Relaxed structures from a DFT study of interstitial H near the interface of Si3N4 on GaN(1-100)

They can include metastable forms and reference structures, such as a clean host or a free molecule. Learned potentials proposed many of the starting structures, and made any amorphous part.

A periodic cell (Ga160H37N300Si100, charge -1), relaxed in HSE06:
597
Lattice="12.7344 10.3688 0 -12.7344 10.3688 0 -0.7444 -0.0573 24.4299" pbc="T T T"
H -5.028 9.901 0
Ga 4.686 12.783 0.437
Ga -4.952 12.963 0.45
Ga 7.781 12.957 0.442
Ga -1.801 2.433 0.522
N 4.558 4.467 0.538
Ga -8.054 12.789 0.454
Ga -1.799 12.801 0.523
N 4.558 14.834 0.527
N -11.312 9.603 0.626
N 1.424 9.602 0.626
Ga 1.466 12.883 0.648
Ga 1.46 2.523 0.659
N -5.045 4.604 0.707
N 1.286 4.571 0.712
N -1.9 9.687 0.697
N 10.841 9.686 0.686
N 1.296 14.937 0.693
N -5.043 14.979 0.696
N -1.914 4.453 0.76
N 4.732 9.688 0.842
N -1.906 14.821 0.751
Ga -8.186 7.746 0.93
Ga -1.904 7.722 0.932
Ga 1.27 7.68 0.91
Ga 4.55 7.749 0.916
Ga 7.711 7.709 0.944
N -8.007 9.688 0.86
Ga 1.278 18.048 0.907
Ga -1.9 18.09 0.924
Ga -5.025 7.708 0.967
N -4.972 9.648 0.985
N 7.765 9.648 0.971
Ga -0.198 10.33 1.517
Ga 12.535 10.331 1.517
N -3.401 12.316 1.545
N 9.334 12.314 1.541
N -0.198 1.917 1.556
Ga 2.951 5.134 1.578
Ga -9.71 10.336 1.639
Ga 3.03 10.335 1.629
N -9.645 12.297 1.6
N -0.194 12.285 1.552
N 3.094 12.296 1.593
N -6.484 12.358 1.581
N 6.251 12.356 1.577
Ga 2.954 15.498 1.573
Ga -3.462 5.135 1.744
Ga -0.301 5.142 1.7
Ga 6.104 5.128 1.683
Ga -3.386 10.378 1.74
Ga 9.35 10.376 1.727
Ga -3.457 15.505 1.734
Ga -0.291 15.508 1.686
Ga 6.099 15.493 1.684
N -6.637 7.061 1.842
N 2.912 7.084 1.751
N 6.101 7.064 1.829
Ga -6.519 10.421 1.794
Ga 6.216 10.419 1.782
N 2.912 17.45 1.757
N -0.322 17.466 1.846
N -3.457 7.074 1.884
N -0.328 7.099 1.856
N -3.457 17.444 1.871
Ga -0.217 2.539 3.434
Ga 3.02 2.559 3.445
N 2.969 4.514 3.444
N -0.211 9.719 3.425
Ga -3.397 12.925 3.443
Ga -0.214 12.907 3.43
Ga 3.021 12.925 3.439
Ga 9.336 12.922 3.441
N 2.969 14.88 3.44
N -0.211 20.086 3.422
N -0.246 4.491 3.519
N -9.76 9.698 3.476
N 2.977 9.699 3.47
N 9.353 9.714 3.548
Ga -6.555 12.941 3.455
Ga 6.179 12.937 3.45
N -6.607 14.88 3.51
N -3.43 14.866 3.546
N -0.243 14.86 3.51
N 6.126 14.877 3.511
N -3.431 4.494 3.553
Ga -6.608 7.75 3.622
Ga 2.937 7.735 3.565
Ga -0.259 7.759 3.623
Ga 6.128 7.751 3.611
Ga 9.308 7.75 3.64
N -6.57 9.714 3.589
N -3.382 9.714 3.558
N 6.165 9.714 3.581
Ga -0.258 18.126 3.615
Ga 2.936 18.102 3.569
Ga -3.425 7.75 3.651
N -1.801 1.925 4.392
N 1.397 1.932 4.369
Ga 1.37 5.14 4.406
Ga 4.535 5.155 4.431
Ga -11.361 10.346 4.38
Ga -8.185 10.349 4.442
Ga -1.773 10.347 4.424
Ga 1.377 10.347 4.378
Ga 4.551 10.348 4.438
Ga 10.959 10.345 4.42
N -8.145 12.301 4.411
N -4.975 12.303 4.413
N -1.799 12.296 4.391
N 1.399 12.301 4.367
N 4.59 12.3 4.408
N 7.759 12.301 4.41
Ga 1.37 15.507 4.402
Ga 4.533 15.522 4.43
Ga -1.827 5.141 4.465
Ga -5.021 5.152 4.463
N -8.214 7.107 4.497
N -5.025 7.104 4.532
N -1.835 7.097 4.538
N 1.353 7.099 4.482
N 4.523 7.109 4.493
N 7.71 7.105 4.526
Ga -4.974 10.354 4.473
Ga 7.76 10.352 4.466
Ga -5.018 15.523 4.461
Ga -1.825 15.51 4.458
N -1.835 17.466 4.53
N 1.35 17.466 4.481
Ga 1.386 2.56 6.235
N -11.36 9.702 6.228
N 1.376 9.703 6.228
Ga 1.387 12.927 6.233
Ga -1.8 2.553 6.257
N -5.012 4.514 6.294
N -1.822 4.503 6.299
N 1.382 4.513 6.256
N 4.553 4.523 6.273
Ga -5.014 7.749 6.345
Ga -1.827 7.739 6.348
Ga 1.365 7.742 6.304
Ga 7.72 7.749 6.341
Ga -8.195 7.753 6.32
Ga 4.542 7.753 6.318
N -8.19 9.71 6.271
N -4.982 9.705 6.287
N -1.782 9.699 6.265
N 4.545 9.71 6.268
N 7.752 9.704 6.282
N 10.951 9.698 6.261
Ga -8.162 12.941 6.262
Ga -4.984 12.937 6.27
Ga -1.799 12.923 6.257
Ga 4.572 12.939 6.259
Ga 7.749 12.935 6.268
N -5.011 14.885 6.293
N -1.823 14.873 6.294
N 1.38 14.881 6.253
N 4.551 14.891 6.272
Ga -1.829 18.107 6.342
Ga 1.362 18.11 6.303
N -0.197 1.919 7.186
Ga -3.422 5.141 7.227
Ga -0.213 5.135 7.197
Ga 2.966 5.156 7.207
Ga 6.138 5.161 7.225
N -6.609 7.115 7.246
N -3.428 7.095 7.248
N -0.222 7.092 7.222
N 2.952 7.11 7.225
N 6.126 7.116 7.247
Ga -12.93 10.332 7.187
Ga -9.785 10.348 7.177
Ga -3.379 10.338 7.175
Ga -0.192 10.333 7.189
Ga 2.951 10.348 7.177
Ga 9.353 10.337 7.172
Ga -6.586 10.356 7.167
Ga 6.149 10.355 7.165
N -9.761 12.305 7.185
N -6.577 12.312 7.21
N -3.388 12.293 7.195
N -0.197 12.288 7.186
N 2.974 12.304 7.184
N 6.156 12.31 7.208
N 9.345 12.292 7.193
Ga -3.421 15.51 7.227
Ga -0.215 15.503 7.195
Ga 2.964 15.523 7.204
Ga 6.137 15.528 7.223
N -3.428 17.464 7.246
N -0.226 17.46 7.219
N 2.948 17.478 7.223
Ga -0.189 2.535 9.049
Ga -3.387 2.552 9.05
N -0.205 4.487 9.033
Ga -0.237 7.725 9.047
Ga -9.782 7.755 9.047
N -9.773 9.713 9.009
N -6.581 9.726 8.977
N -3.387 9.682 8.984
N -0.179 9.683 9.025
N 2.962 9.713 9.009
N 6.153 9.726 8.975
N 9.345 9.68 8.982
Ga -9.75 12.954 9.034
Ga 2.983 12.952 9.034
N -0.21 14.855 9.031
Ga -0.243 18.093 9.044
N -0.181 20.05 9.023
N -3.439 4.5 9.065
N 2.987 4.535 9.053
Ga -3.447 7.726 9.08
Ga -6.602 7.769 9.077
Ga 2.956 7.756 9.051
Ga 6.132 7.769 9.081
Ga -3.386 12.922 9.052
Ga -0.189 12.903 9.051
Ga -6.57 12.963 9.069
Ga 6.163 12.961 9.066
N -6.588 14.907 9.064
N -3.439 14.87 9.066
N 2.984 14.902 9.05
N 6.146 14.905 9.061
Ga -3.449 18.093 9.08
Ga -1.82 5.095 9.949
N -1.84 7.049 9.939
Ga -1.796 10.29 9.912
Ga 10.936 10.288 9.909
Ga -8.166 10.404 9.87
Ga -4.975 10.352 9.874
Ga 4.568 10.402 9.874
Ga 7.757 10.35 9.874
N -1.842 17.416 9.941
N 1.351 17.463 9.946
N -1.783 1.876 9.966
N 1.421 1.91 9.992
Ga 1.382 5.134 9.966
Ga -5.024 5.155 10.044
Ga 4.578 5.179 10.022
N -8.2 7.129 9.982
N -5.039 7.107 10.038
N 1.356 7.095 9.952
N 4.536 7.132 9.992
N 7.695 7.107 10.042
Ga -11.336 10.323 9.992
Ga 1.401 10.323 9.996
N -1.783 12.246 9.972
N -4.971 12.316 9.997
N 1.42 12.278 9.993
N 7.763 12.314 9.994
N -8.179 12.363 10.008
N 4.555 12.362 10.007
Ga -5.023 15.524 10.049
Ga -1.821 15.462 9.954
Ga 1.378 15.501 9.962
Ga 4.577 15.544 10.016
N -4.97 9.686 11.639
N 7.761 9.684 11.639
N -8.116 9.783 11.64
N 4.618 9.783 11.644
N -1.783 9.587 11.69
N 10.949 9.584 11.687
Ga -1.754 2.458 11.826
Ga 1.465 2.526 11.839
N -1.827 4.4 11.75
N 1.412 4.469 11.787
Ga -1.895 7.644 11.764
Ga 1.305 7.736 11.762
Ga -8.247 7.827 11.784
Ga 4.49 7.827 11.802
Ga -1.753 12.825 11.834
Ga 1.464 12.892 11.842
N -1.83 14.768 11.757
N 1.407 14.838 11.782
Ga -1.901 18.01 11.767
Ga 1.297 18.104 11.754
N -5.073 4.549 11.904
N 4.613 4.62 11.886
Ga -5.078 7.764 11.898
Ga 7.653 7.762 11.906
N -11.298 9.693 11.852
N 1.438 9.694 11.856
Ga -8.165 13.044 11.877
Ga -4.931 12.966 11.864
Ga 4.567 13.04 11.878
Ga 7.801 12.964 11.86
N -5.073 14.917 11.909
N 4.612 14.989 11.88
Ga -6.504 10.416 12.543
N -0.296 6.96 12.63
Ga -3.369 10.145 12.624
Ga 9.362 10.144 12.622
Ga 6.228 10.412 12.551
N -6.557 12.337 12.647
N 6.177 12.336 12.647
N -0.299 17.329 12.635
N -0.09 1.849 12.749
Ga -0.23 4.961 12.712
N 2.859 7.102 12.716
Ga -12.961 10.245 12.745
Ga -0.231 15.327 12.715
N 2.858 17.473 12.699
Ga -3.398 4.96 12.784
Ga 2.948 5.17 12.772
N -3.459 6.942 12.762
Ga -0.222 10.247 12.754
Ga -9.593 10.339 12.765
Ga 3.142 10.338 12.773
N -3.348 12.105 12.791
N 9.389 12.106 12.781
N -0.091 12.22 12.757
Ga -3.4 15.326 12.795
Ga 2.944 15.537 12.761
N -3.462 17.308 12.77
N -6.73 7.375 12.93
N 6.007 7.372 12.946
Ga -6.614 5.304 13.044
N -9.695 12.303 12.984
N 3.037 12.303 12.981
Ga 6.122 5.308 13.056
H -6.565 12.512 13.651
H 6.167 12.512 13.652
N -8.886 9.168 14.13
N 3.851 9.166 14.133
H -0.766 9.871 14.141
H -0.766 20.239 14.135
Si -10.058 7.984 14.224
Si 2.681 7.984 14.248
N -3.767 9.193 14.204
N 8.969 9.195 14.204
N -0.31 4.038 14.348
Si -0.286 7.414 14.298
Si -0.295 17.788 14.302
N -3.425 3.884 14.362
N 3.173 4.356 14.423
Si -3.449 7.538 14.443
Si -7.274 8.557 14.351
Si 5.458 8.563 14.382
N -6.355 9.971 14.367
N 6.383 9.972 14.373
N -3.433 14.249 14.375
N -0.297 14.411 14.356
N 3.161 14.729 14.412
Si -3.144 2.194 14.5
Si -0.097 2.381 14.457
Si -3.145 12.56 14.514
Si -0.09 12.749 14.472
Si -3.458 17.907 14.451
N 1.063 8.446 14.617
N 1.062 18.818 14.609
Si -9.818 13.043 14.659
Si 2.91 13.042 14.661
N -1.844 7.499 14.957
N -6.718 15.381 14.999
N 6.015 15.381 14.987
N -1.852 17.871 14.965
N -1.559 1.773 15.112
N -1.56 12.144 15.12
Si -4.849 10.038 15.186
Si 7.889 10.043 15.188
N 1.406 2.149 15.397
N 0.309 6.273 15.404
N 1.409 12.508 15.407
N 0.292 16.66 15.426
H -1.56 0.856 15.539
Si 4.475 4.446 15.543
N -4.31 6.32 15.484
Si 4.47 14.807 15.524
N -4.315 16.689 15.496
H -1.554 11.238 15.569
N -4.142 11.593 15.627
N 8.601 11.601 15.611
N 2.885 7.167 15.716
N -7.157 7.586 15.75
N 2.884 17.529 15.686
Si -3.549 4.683 15.848
Si -0.356 4.821 15.849
N 5.57 7.591 15.782
N -8.466 13.04 15.82
N 4.273 13.052 15.798
H -1.789 7.283 15.945
Si -3.557 15.05 15.863
Si -0.357 15.194 15.855
H -1.791 17.628 15.946
Si -5.974 6.315 16.031
Si 6.752 6.32 16.051
Si 1.275 7.439 16.102
Si 1.282 17.82 16.092
N -1.953 4.855 16.508
N -5.039 9.041 16.543
N 7.707 9.045 16.545
H -5.413 13.893 16.485
H 7.333 13.893 16.489
N -1.955 15.213 16.512
Si -8.535 7.126 16.692
Si 4.188 7.158 16.748
H -6.014 8.791 16.672
H 6.725 8.858 16.719
N -4.46 3.558 16.874
N -10.505 10.487 16.907
N -4.478 13.921 16.885
N 4.278 5.393 17.001
N 2.271 10.488 16.989
N 4.264 15.758 16.983
Si 1.618 1.764 17.146
H 1.577 4.871 17.126
H 1.566 15.258 17.144
N 0.642 4.495 17.235
Si 1.642 12.085 17.167
Si -4.08 12.245 17.297
Si 8.682 12.252 17.282
N 0.626 14.893 17.255
H 9.932 9.771 17.547
Si -8.317 12.622 17.483
Si 4.444 12.609 17.457
N 0.751 7.997 17.561
H -2.836 9.769 17.602
N 0.811 18.398 17.569
Si 1.042 9.697 17.826
N -6.129 6.272 17.888
N 6.628 6.25 17.91
Si 8.56 9.473 17.942
Si -11.691 9.727 17.864
N -0.713 9.939 17.919
N -0.682 20.314 17.949
Si -4.214 9.463 17.954
N -7.956 10.981 18.038
N 4.855 11.024 17.972
Si -1.882 5.346 18.119
N -8.893 8.106 18.079
Si -9.303 9.85 18.107
N -9.893 12.896 18.15
N 2.864 12.902 18.141
Si -1.843 15.684 18.127
N 3.838 8.079 18.16
N -7.113 13.662 18.244
N 5.631 13.693 18.226
Si 5.372 15.468 18.245
N 0.241 1.998 18.278
N -2.608 2.122 18.27
Si 5.375 5.099 18.27
N -1.868 7.038 18.289
N -5.005 11.034 18.298
N 7.798 11.057 18.283
N 0.235 12.37 18.268
N -2.636 12.473 18.279
N -1.781 17.373 18.314
Si -0.693 8.225 18.458
Si 3.49 9.879 18.496
Si -0.635 18.575 18.47
Si -1.228 1.047 18.71
Si 0.365 3.702 18.73
Si -1.222 11.407 18.701
Si 0.376 14.052 18.73
H 2.337 6.132 18.842
N 8.536 8.068 18.948
H 2.339 16.561 18.863
N -3.409 5.124 18.969
N -4.297 8.077 18.972
Si -6.529 10.646 19.028
Si 6.25 10.681 18.972
N -3.38 15.49 18.972
N -1.163 4.23 19.239
Si 6.926 7.524 19.24
N -10.64 9.852 19.246
Si -5.9 7.511 19.277
N 6.167 9.024 19.268
N 1.894 9.813 19.279
N -1.154 14.563 19.255
Si -2.773 3.518 19.403
Si -3.22 6.835 19.386
Si 3.396 6.956 19.424
N -6.712 9.009 19.404
Si -2.771 13.873 19.41
Si -3.154 17.19 19.391
Si 3.425 17.369 19.412
N 4.745 5.811 19.734
N 4.774 16.231 19.707
H 5.287 8.956 19.778
Si 2.748 2.877 19.873
N 1.555 4.159 19.934
H -5.241 4.381 19.904
H 4.063 9.915 19.906
Si -6.938 13.13 19.906
Si 5.801 13.141 19.884
Si 2.767 13.249 19.853
N 1.577 14.538 19.919
H -5.235 14.724 19.908
N -0.258 8.315 20.095
H -7.406 8.943 20.142
N -0.138 18.738 20.079
N -1.692 10.829 20.365
N 11.043 10.82 20.36
Si 1.376 8.839 20.524
Si -11.248 8.929 20.523
N -6.707 11.537 20.515
N 6.09 11.562 20.492
N -8.425 13.596 20.513
N 4.32 13.63 20.5
N -5.78 14.198 20.593
N 6.934 14.243 20.592
N 2.719 7.749 20.813
N -9.914 7.831 20.814
N -3.303 2.827 20.921
N -3.292 13.188 20.932
H -0.67 13.685 20.941
H -0.68 3.355 20.957
N -2.817 6.867 21.017
N -5.879 7.233 21.009
N 6.887 7.242 20.968
N -10.637 12.173 21.013
N 2.076 12.172 20.966
N -2.733 17.238 21.015
Si 4.76 4.762 21.122
Si 4.799 15.159 21.106
H -2.099 6.17 21.225
Si -0.914 9.487 21.171
H 2.573 11.318 21.155
H -2.027 16.533 21.237
Si -0.863 19.872 21.165
H -5.772 6.273 21.297
H 6.859 6.28 21.263
H -9.975 11.518 21.4
Si -2.135 1.703 21.547
N -0.659 2.53 21.545
Si 1.734 4.96 21.488
Si 1.762 15.334 21.462
Si -2.125 12.068 21.561
N -0.656 12.904 21.589
N 0.64 9.703 21.84
N -12.044 9.774 21.812
N 3.335 5.152 21.904
Si -4.715 13.592 21.879
Si 8.006 13.606 21.87
N 3.363 15.59 21.868
Si 0.952 12.671 22.143
Si 0.929 2.304 22.151
Si -6.858 11.377 22.301
Si 5.891 11.381 22.271
N 1.15 6.357 22.403
Si -3.001 7.816 22.391
Si -5.827 8.262 22.449
Si 6.931 8.271 22.413
N 1.166 16.736 22.362
Si -2.954 18.185 22.382
H -1.19 3.899 22.475
Si 2.591 7.445 22.512
N -1.813 9.048 22.53
H -1.165 14.265 22.466
Si 2.62 17.801 22.499
N -1.76 19.42 22.529
N 8.515 9.023 22.632
N 1.183 3.894 22.676
N -4.26 9.027 22.666
N -7.014 9.587 22.676
N 5.749 9.595 22.668
N 1.23 14.266 22.658
N -7.159 15.212 22.687
N 5.578 15.21 22.693
N -4.296 4.595 22.863
N -1.299 4.836 22.878
N -5.627 12.468 22.913
N 7.113 12.477 22.906
N -4.286 14.959 22.861
N -1.277 15.207 22.87
N -10.058 9.168 23.116
N 2.682 9.176 23.1
N -2.62 11.68 23.2
N 10.125 11.682 23.189
N -8.316 11.621 23.309
N 4.438 11.624 23.297
Si 0.313 5.171 23.445
Si 4.069 5.284 23.436
Si -2.935 10.013 23.391
Si 9.826 10.012 23.376
Si -11.529 10.067 23.389
Si 1.201 10.056 23.382
Si 0.338 15.541 23.421
Si 4.073 15.657 23.428
Si -5.747 5.327 23.529
Si -8.565 9.919 23.536
Si 4.184 9.925 23.51
Si -5.74 15.701 23.512
N 0.998 1.374 23.566
Si -2.799 5.151 23.588
N 6.888 7.03 23.625
N 1.013 11.735 23.553
Si -2.781 15.518 23.578
N -2.871 6.812 23.74
N -8.994 6.918 23.683
N 3.735 6.917 23.67
N -5.86 7.023 23.653
N -2.851 17.18 23.731
H -0.02 6.823 24.089
H 0.02 17.192 24.072
H 6.953 9.845 24.415
